Simulation summary

r²SCAN+rVV10 run on ZrTaC2 (space group Pmmn), (010) surface, 6.8 Å film (remark: doubtful: it includes the strain energy of another functional's geometry) finished: surface energy per unit area = 1.9 J m⁻²
DFT (r2SCAN) run on InNi2La (space group Pmma, no. 51), Pb incorporated on the In sublattice, 1 in 8 finished: energy of substitution = 0.2 eV
hybrid DFT (HSE06) run on SnMn2MgO6 (space group R3, no. 146), H incorporated on the O sublattice (site 1 of 2), 1 in 24 finished: computed max. energy gap near E_F = 1.990 eV, computed HOMO-LUMO energy gap ΔE_HL = 1.990 eV, net μ_spin per cell = 33 μ_B, largest atomic spin magnetic moment = 4.325 μ_B
DFT (r2SCAN) run on Rh2PdS4 (space group I4_1/amd, no. 141), neutral S antisite on the Rh site, 28-atom cell, from the pure elements finished: energy of formation = 2.5 eV